DFT results

At the r2SCAN+D3(BJ) level, a neutral vacancy on the Sc sublattice (VSc) (13-fold site) in orthorhombic Sc$_3$ZnN in Imma, no. 74 (30-atom supercell, elemental reference states) (remark: doubtful: it includes the strain energy of another functional's geometry) shows a defect formation enthalpy ΔH$_f$ of 3.4 eV.

At the HSE level, Ba3ZnNi2O6 in C2 shows a ρ$_{calc}$ of 5.731 g/cm3, an average nearest-neighbor distance ⟨d$_{NN}$⟩ of 2.105 Å, a cell length a of 10.03 Å, a b-axis lattice constant of 5.897 Å, a cell parameter along the c axis of 6.768 Å and a β angle of the conventional unit cell of 90.81 degrees.

At the SOGGA level, orthorhombic Sc$_3$SiS$_2$ in Immm, no. 71 shows a near-Fermi-level density of states (DOS, window half-width ≈ 0.4 eV) of 0.329 states/eV per atom.

At the GGA-PBEsol level, the (10-10) surface of Cs3F2Cl in P-3m1 (7.6 Å film) shows an ionization potential (IP) of 5.5 eV.

According to DFT-LDA, a neutral Rh vacancy in Rh2NiGa3 in P4/mmm (24-atom cell, from the pure elements) (remark: doubtful: it includes the strain energy of another functional's geometry) has a defect formation enthalpy ΔH$_f$ of 1.5 eV.

At the HISS level, a (11$\bar{2}$0)-oriented surface of trigonal ordered Ga$_{0.25}$Al$_{0.75}$P$_{0.5}$As$_{0.5}$ in P3m1, no. 156 (3.9 Å slab) shows an ionization potential (IP) of 6.5 eV.

According to PBEsol+DMFT, monoclinic ordered Hf$_{1.5}$Ti$_{0.5}$V$_3$Mo$_2$ in Cm, no. 8 has a largest lasting magnetic moment of any d shell in the paramagnetic regime of 0.741 μB, a largest instantaneous d-electron local moment of 2.043 μB and a quasiparticle mass enhancement 1/Z of 1.374.

According to r²SCAN, orthorhombic VGaO$_3$ in Cmcm, no. 63 (remark: not the ground state) has a cell volume per atom of 10 Å^3/atom.

At the GGA-PBEsol level, a (10$\bar{1}$0) slab of CrRh$_2$ (about 12 Å thick, with palladium in place of the outermost rhodium) shows a near-Fermi-level density of states (DOS, window half-width ≈ 0.2 eV) of 1.231 states/eV per atom, a spin polarisation of the electronic states near the Fermi level of 8.87 % and a highest spin magnetic moment among all atomic sites of 2.304 μB.

At the HSE level, a neutral Fe vacancy in Y3Fe2Ge7 in P2/m (24-atom cell) shows a near-Fermi-level density of states (DOS, window half-width ≈ 0.4 eV) of 0.415 states/eV per atom.

According to EAM (force field), tetragonal Co$_4$Ni in I4/m, no. 87 has an elastic stiffness coefficient c$_{44}$ of 104.3 GPa, a VRH Poisson's ratio of 0.336, a longitudinal sound speed in the polycrystalline material of 5.482 km/s, a S-wave velocity of the polycrystalline material of 2.727 km/s and a Debye temperature Θ$_D$ from the average sound velocity of 408.2 K.

According to r²SCAN, orthorhombic MgZnVO$_4$ in Imma, no. 74 has a highest spin magnetic moment among all atomic sites of 0.967 μB.

At the PBEsol+DMFT level, cubic Ti$_2$NbIn in Fm$\bar{3}$m, no. 225 shows a largest lasting magnetic moment of any d shell in the paramagnetic regime of 0.146 μB, a largest instantaneous d-electron local moment of 1.696 μB and a quasiparticle mass enhancement 1/Z of 1.177.

At the AM05 level, a neutral P interstitial (P$_\text{i}$) in trigonal BaYPt$_2$P$_2$ in P$\bar{3}$m1, no. 164 (supercell of 24 atoms) shows a near-Fermi-level density of states (DOS, window half-width ≈ 0.4 eV) of 0.393 states/eV per atom.

According to GGA-PBEsol, a N dopant on a C site (N$_\text{C}$) in hexagonal V$_4$AgGaC$_2$ in P$\bar{6}$m2, no. 187 (1 of 8 replaced) has a near-Fermi-level density of states (DOS, window half-width ≈ 0.4 eV) of 0.589 states/eV per atom.

According to rigid-ion Morse (force field), Ba2ZrSnO6 in Fm-3m has a Voigt–Reuss–Hill shear modulus of 96.30 GPa, a modulus of elasticity (Hill average) of 242.0 GPa, a VRH Poisson's ratio of 0.256, a longitudinal sound speed in the polycrystalline material of 6.625 km/s, a S-wave velocity of the polycrystalline material of 3.792 km/s and a Debye temperature Θ$_D$ from the average sound velocity of 515.6 K.

At the r²SCAN level, a (001)-oriented surface of cubic K$_3$WS$_4$ in I$\bar{4}$3m, no. 217 (11.4 Å slab) shows an average nearest-neighbor distance ⟨d$_{NN}$⟩ of 2.568 Å, a vertical distance between the film's topmost and bottommost nuclei of 10.10 Å and a shortest nearest-neighbor distance of 2.223 Å.

At the r²SCAN level, triclinic Ge$_2$SnSi$_3$C$_6$ in P1, no. 1 shows a cell volume per atom of 12 Å^3/atom.

According to HSE12, tetragonal Li$_4$Sr$_4$Bi$_3$Sb in I4mm, no. 107 has a B$_0$ of 33 GPa.

According to vdW-DF3-opt2, an Ag dopant on an In site (AgIn) in A15 Nb$_3$In (1 of 8 replaced) (remark: doubtful: it includes the strain energy of another functional's geometry) has a substitution energy E$_{sub}$ of 0.7 eV.

According to DFT-LDA, a neutral vacancy on the F sublattice (VF) in rhombohedral potassium hexafluoroosmate(V) in R$\bar{3}$, no. 148 (24-atom supercell, elemental reference states) (remark: doubtful: it includes the strain energy of another functional's geometry) has a defect formation enthalpy ΔH$_f$ of 4.8 eV.

At the HSE level, an Ag dopant on a Cu site (AgCu) in hexagonal LaCu$_2$Al$_3$ in P6/mmm, no. 191 (1 of 18 replaced) (remark: doubtful: it includes the strain energy of another functional's geometry) shows a substitution energy E$_{sub}$ of 0.3 eV.

According to GGA-PBEsol, a (11-20) film of BaAuGe (about 9 Å thick (on the ordered crystal's own axes), with La for the outermost Ba) has an average nearest-neighbor distance ⟨d$_{NN}$⟩ of 2.752 Å, a thickness between the outermost atoms of 6.667 Å and a minimum distance d$_{min}$ from a substitution site to any atom in the rest of the slab of 3.160 Å.

According to DFT-LDA, tetragonal ordered ZnSi$_{0.5}$Ge$_{0.5}$P$_2$ in I$\bar{4}$, no. 82 has a B$_0$ of 93 GPa.

According to r²SCAN, a (11$\bar{2}$0)-oriented surface of rhombohedral Cs$_3$K$_2$AuAs$_2$ in R$\bar{3}$m, no. 166 (14.9 Å slab) has a surface energy per unit area of 0.3 J m-2.

According to GGA-PBEsol, the (110) surface of InMnI3 in C2/m (8.5 Å film) (remark: not the ground state) has a magnetic moment of 1.0 μ_B/atom.

At the r2SCAN+D3(BJ) level, a neutral Ge-on-Si antisite defect (GeSi) (site 1 of 7) in trigonal ordered Ge$_{1.5}$Si$_{3.5}$C in P3m1, no. 156 (36-atom supercell, elemental reference states) shows a defect formation enthalpy ΔH$_f$ of 0.2 eV.

At the SG4 level, a neutral vacancy on the Si sublattice (VSi) in a sheet of SiAsS (36-atom supercell, elemental reference states) shows a defect formation enthalpy ΔH$_f$ of 3.6 eV.

According to r²SCAN, orthorhombic V$_5$InC$_2$ in Immm, no. 71 has a cell volume per atom of 12 Å^3/atom.

At the GGA-PBEsol level, tetragonal AuGeP$_2$ in I$\bar{4}$2d, no. 122 shows an elastic stiffness coefficient c$_{33}$ of 111.4 GPa, an elastic stiffness coefficient c$_{44}$ of 20.23 GPa and a VRH Poisson's ratio of 0.413.

According to GGA-PBEsol, hexagonal hafnium(III) nitride in P6$_3$/mmc, no. 194 has a near-Fermi-level density of states (DOS, window half-width ≈ 0.4 eV) of 0.245 states/eV per atom.

At the r²SCAN level, a (010)-oriented surface of monoclinic Co$_4$PdNi$_3$ in C2/m, no. 12 (5.0 Å slab) shows an average nearest-neighbor distance ⟨d$_{NN}$⟩ of 2.384 Å, a vertical distance between the film's topmost and bottommost nuclei of 3.830 Å and a shortest nearest-neighbor distance of 2.346 Å.